Simulation summary

At the LC-ωPBE-D3(BJ)/SMD//B3LYP-D4 level, the reaction NH3 + Ti(OH)3(OTi(OH)3) → Ti(OH)3(NH2) + Ti(OH)4 in aqueous solution (1 M undissociated species in pure water, implicit solvent only) (remark: checked against only a few measurements) shows a Gibbs free energy change for the reaction at 25 °C of 20.9 kJ mol⁻¹.
At the one-shot HSE06 on r2SCAN+rVV10 orbitals and geometries level, a slab model of the tetragonal HfO2 (101) surface (P42/nmc, free-standing, 6 cation layers) (2 Nd on Hf sites and 1 O vacancy per 45 Å² cell, dopants in the innermost layers, clean surfaces, indices of the 3.6 × 3.6 × 5.2 Å bulk cell) (remark: not checked against measurements; includes the doped film's leaving its phase; the k-mesh can miss a band edge; 4f levels left out) shows an ionization potential (IP) at the face with the higher vacuum level of 7.64 eV, an IE (lower-E_vac face) of 7.18 eV, a χ (face with higher E_vac) of 2.17 eV, a depth of the conduction band minimum below the lower of the two surface vacuum levels of 1.71 eV and a calculated bandgap energy (counting any surface states) of 5.47 eV.
According to CCSD(T)//ωB97X-D3(BJ), the gas-phase dissociative electron attachment e⁻ + Cu(CO)2 → Cu(CO)⁻ (as loosely held pieces) + CO (remark: not checked against measurements; a ground state's spin is unsure) has a thermodynamic threshold energy at 0 K of 0.32 eV.
At the r2SCAN-D4//ωB97X-D3(BJ) level, gaseous TiClI (name: chloroiodotitanium) (remark: the singlet is spin-contaminated, so the true gap is probably about twice this) shows an electronic energy of the singlet state with respect to the triplet state of 0.47 eV.
According to PBEsol + Boltzmann transport, hcp Ru(10-11) with a flat, clean surface (cut with its top layer 1.71 Å above the next, primitive surface cell) (remark: the same calculation in r2SCAN missed its lab check) has a diffuse scattering fraction 1 - p (0 for specular scattering) of 0.434, a one surface's contribution to (ρ − ρ0)d in a thick film, averaged over all current directions of 3.93 μΩ cm nm, a resistivity size-effect coefficient per surface, Δρ × t, thick-film limit, transport along [1-210] of 3.69 μΩ cm nm, a resistivity size-effect coefficient per surface, Δρ × t, thick-film limit, transport along [10-1-2] of 4.17 μΩ cm nm, a pre-relaxation diffuseness 1 - p of electron scattering (0 if perfectly specular) of 0.466 and a resistivity increase due to surface scattering times film thickness, per surface, for thick films with specularity set to zero of 9.05 μΩ cm nm.
At the PBE0-D3(BJ)//ωB97X-D3(BJ) level, the electron-induced dipolar dissociation of gaseous ZrBr3 into Br⁻ and ZrBr2⁺ (remark: not checked against measurements) shows a thermodynamic threshold energy at 0 K of 8.40 eV.
At the RPBE//rev-vdW-DF2 level, Al(C2H5)(EtCp) adsorbed on Al-terminated RuAl(100) (remark: the same calculation in rev-vdW-DF2 missed its lab check) shows a ΔEf (vs. Al(s), CH4(g), H2(g)) of 9.85 eV.
At the r2SCAN+rVV10 level, single Ru atom on freestanding 1T-PtS2 monolayer with one S vacancy in the top S layer (adsorbed from below) shows a Bader partial charge of ruthenium of 0.59 e, a Hirshfeld magnetic moment of Ru of 1.57 μ_B, a spin moment of the whole cell (N↑ − N↓) of 2 μ_B, a shortest Ru-S distance of 2.21 angstrom and a shortest Ru-Pt distance of 2.65 angstrom.